| compound | symmetry | functional | result |
|---|---|---|---|
| AgAs2 | P21/c, No. 14 | r2SCAN | cell volume per atom 22.9 Å3/atom |
| HoCuS2 | Pnma, No. 62 | r2SCAN | average partial charge on holmium by Bader partitioning 1.95 e; average partial charge on copper by Bader partitioning 0.49 e; average partial charge on sulfur by Bader partitioning -1.22 e |
| Co3Sb5As | P2/m, No. 10 | r2SCAN | worst-axis resistivity scaling figure of merit ρ_0 × λ 84.6 ×10⁻¹⁶ Ω m² |
| ThNCl | P4/nmm, No. 129 | GW (G₀W₀@r²SCAN) | Z factor at the valence band edge 0.78; Z factor at the conduction band edge 0.81 |
| V5CrAl2 | I4/mmm | r2SCAN | average partial charge on vanadium by Bader partitioning 0.21 e; average partial charge on chromium by Bader partitioning -0.51 e; average partial charge on aluminum by Bader partitioning -0.28 e |
| TaMo2Se4S2 | R3m, No. 160 | r²SCAN+rVV10 | rigidity modulus 33.7 GPa; E-modulus 83.3 GPa; Poisson's ratio ν 0.24; density ρ 6.87 g/cm^3; bulk modulus B 40.2 GPa; A_U 4.6 |
| Co5Ir3 | Cmmm, No. 65 | r2SCAN | net magnetization 1.57 μ_B/atom |
| ScCoAl | Pnma, No. 62 | r2SCAN | electronic density of states at the Fermi level N(E_F) 0.72 per eV per atom |